DFT results

We ran M06-SX on AlGaGe<sub>2</sub>S<sub>6</sub> in P312 (remark: doubtful: it includes the strain energy of another functional's geometry) and found that its energy of mixing from AlGeS3 and GaGeS3 in the P-31m structure is 0.874 meV/atom.